Within rev-vdW-DF2, the reaction Hf(NH3)Br* → Hf(HBr)(NH2)* on Hf/N-terminated HfN(100) (remark: this method missed its lab check; the path's real top is probably higher; only an estimate, as no saddle converged; a reactant or product has no intact minimum) is found to have an activation barrier relative to the adsorbed reactant of 1.71 eV. The etch step *OH + *OH → *O + H2O(g) (H2O forming from OH and a neighbouring OH; once the site has reacted with 2 HCl) on bare amorphous Al2O3 (at a site with one O that starts bonded to H at 0.97, Al at 1.85, Al at 1.88 and Al at 2.40 Å, whose 0.97 Å bond breaks, 1.11 nm² cell) was studied in r2SCAN+rVV10 (remark: one patch of a glass that a learned potential made; the initial surface may have a lower form), where its highest occupied level of the slab relative to the vacuum level before reaction equals -7.58 eV and its E_LUMO − E_vac of the slab before reaction equals -3.09 eV. Within HSE06, a S substitutional in Si (charge +1, spin 1/2, about Td symmetry, nucleus: Si with 3 Si at 2.34 Å and 1 S at 2.44 Å, with the most spin, mean of 4 alike) (remark: the isotropic part lacks core polarization) is found to have a ²⁹Si isotropic hyperfine coupling constant of -25.4 MHz and an anisotropic part b of the silicon-29 hyperfine interaction (where A∥ = a + 2b) of -11.9 MHz. the reaction AlH3(N(CH3)3)* → AlH3* + N(CH3)3* on Al/Ni-terminated NiAl(110) precovered with 2.4 dmap per nm² (1.64 nm² cell, dmap: 1-dimethylamino-2-propoxide) was studied in harmonic transition-state theory on optB88-vdW//rev-vdW-DF2 (remark: the same calculation in rev-vdW-DF2 missed its lab check on clean surfaces' barriers; the layer has a lower arrangement that the search missed; the barrier may be far too high, as the path may not begin at the reactant's lowest pose; may be too fast, as any rise to the separated fragments isn't counted), where its log10 of the rate constant of the forward reaction in s⁻¹ at 200 °C equals 2.5, its log10 of the rate constant of the forward reaction in s⁻¹ at 300 °C equals 4.3 and its log10 of the rate constant of the forward reaction in s⁻¹ at 400 °C equals 5.6. Within harmonic transition-state theory on RPBE//rev-vdW-DF2, Si2Cl6(ads) → SiCl2SiCl3(ads) + Cl(ads) on Si-terminated IrSi(011), axes b < a < c, at an Si precoverage of 7.6 nm⁻² (in-plane cell area 1.57 nm²) (remark: may be too fast, as any rise to the separated fragments isn't counted) is found to have a log10 of the reactive uptake coefficient per gas-surface collision at T = 300 °C of -15.0. K substituting for Al in monoclinic ordered Sc0.125Al0.875N (space group Cm, no. 8) (ordered compound, not a random alloy, Wyckoff site 2a, 4 × N at d_avg = 1.91 Å, Δμi = 0 for every element i (relative to the pure element)) was studied in HSE06 (remark: not checked against measurements), where its formation energy at the VBM for charge state +2 equals 7.49 eV and its formation energy at the VBM for charge state +1 equals 7.92 eV. Within LAK on r2SCAN geometries, a Zn atom (bonded to 4 O; 3.25 Å from the defect) at interstitial H (charge +1; as a hydroxyl; nearest metals In at 2.6 Å, In at 2.7 Å, In at 2.8 Å, Zn at 3.0 Å and In at 3.1 Å) in amorphous indium zinc oxide with an atomic In:Zn ratio of 1:1 (remark: such values missed their lab check; a learned potential made the glass; the sign means little, as η is near 1) is found to have an electric quadrupole interaction constant C_Q(⁶⁷Zn) of 27.8 MHz. Within HSE06, a Si vacancy near the interface of HfO2/SiO2 on Si (110) (on the Si side, 2.8 Å from interface 1 (SiO2 on the top (110) face of Si), site with 4 Si nearest neighbors) (remark: one site in one model; one charge is only metastable; includes a wider rearrangement of the stack; not converged with the cell's size; this method missed its lab check; includes rebonding) is found to have a configuration-coordinate difference ΔQ between the +2 and 0 charge states of 16.9 amu^½ Å. An O atom (bonded to 4 Zn; 4.00 Å from the defect) at interstitial H (charge -1; as H on metal; nearest metals Zn at 1.7 Å, Zn at 1.7 Å, Zn at 1.9 Å, Zn at 3.1 Å and Zn at 3.2 Å) in amorphous In-Zn oxide (In:Zn = 1:5) was studied in r2SCAN (remark: such values missed their lab check; a learned potential made the glass; usually not the lowest form at this charge), where its ¹⁷O quadrupolar coupling constant C_Q equals 1.17 MHz and its asymmetry ηQ of the quadrupole coupling tensor equals 0.47. Within r2SCAN, an O atom (neighbours Ga at 1.89 Å (which has 4 O), Zn at 1.93 Å (3 O), Ga at 1.96 Å (5 O); 2.99 Å from the defect) at an O vacancy (charge 0; the missing O was bonded to 2 Ga and 1 Zn; nearest metals Ga at 1.5 Å, Ga at 1.6 Å, Zn at 1.9 Å, Ga at 3.5 Å and Zn at 3.5 Å) in non-crystalline In–Ga–Zn oxide with [In]:[Ga]:[Zn] = 1:3:2 (remark: such values missed their lab check; a learned potential made the glass) is found to have a ¹⁷O quadrupolar coupling constant C_Q of 5.01 MHz and an asymmetry ηQ of the quadrupole coupling tensor of 0.22. Within HSE06-D3(BJ)//r2SCAN+rVV10, the reaction O-H* + SnBr4 → O-SnBr3* + HBr (first ligand exchange) on hydroxylated bixbyite In2O3(111) with 3.4 bridging OH/nm² (A = 1.78 nm² per surface cell) (remark: r2SCAN+rVV10 missed its lab check on barriers; a lower path may exist; the saddle may be that of another motion) is found to have an activation energy referenced to an intermediate of 1.91 eV, a relative energy of the transition state (zero = separated reactants) of -0.75 eV, a reverse activation barrier with an intermediate as starting state of 1.04 eV and an overall energy barrier including desorption (largest rise from any state to a later one) of 2.37 eV. a bilayer of GaSe-type Ga2SeTe (Se-Ga-Ga-Te from the bottom) on SnSe2 midway between AbC AccA and AbC BaaB stacking (site letters run upward, cations lowercase and anions uppercase, layers constrained to equal in-plane lattice constants) was studied in optB86b-vdW (remark: not checked against measurements; rough, as the gap is nearly or fully closed), where its electrostatic potential difference (vacuum above minus vacuum below) equals 507.3 mV. Al(hfac) adsorbed on Al/Cu-terminated θ-CuAl2(101) (hfac: hexafluoroacetylacetonate) was studied in rev-vdW-DF2, where its net Bader charge of the adsorbate equals -0.81 e, its ΔWF on adsorption, 1.88 nm² per adsorbate equals 0.47 eV and its ω_max of the adsorbate (harmonic) equals 3099 cm-1. Be substituting for Ga neighboring S substituting for O in beta-Ga2O3 (space group C2/m, no. 12) (charge 0, spin 1/2, on the Ga site with 4 O at a mean 1.84 Å and the O site with 3 Ga at a mean 1.91 Å, about Cs symmetry, nucleus: S with 1 Be at 2.17 Å and 2 Ga at 2.32 Å, part of the defect and with the most spin) was studied in HSE06 (remark: this charge is never the stable one; the isotropic part lacks core polarization), where its isotropic ³³S hyperfine constant equals 19.8 MHz and its ³³S anisotropic hf interaction constant b (A_parallel = a_iso + 2b) equals 75.2 MHz. Within PBEsol ΔSCF on r2SCAN geometries, B substituting for Al neighboring S substituting for N in AlN (charge +1, atom: Al with 3 N at 1.85 Å and 1 S at 2.26 Å, 2.3 Å from the defect) (remark: such values missed their lab check, which had only other elements) is found to have a change in aluminum 2p binding energy from its perfect-crystal value of 0.58 eV. Within HISS, Ca substituting for Ga neighboring P substituting for N in GaN (net magnetization 1 μB (q = +2), 0 μB (q = +1), metastable geometry for q = +1) (remark: it has rearranged away from the named sites; one charge is never the lowest (negative U); such barriers missed their lab check, and real ones can be far lower) is found to have a classical electron trapping barrier from configuration-coordinate potential energy curves, defect charge +2 before capture of 1.51 eV, an activation barrier for capture of an electron at charge +2, Marcus model of 1.28 eV and a Marcus barrier for hole capture in charge state +1 of 0.02 eV.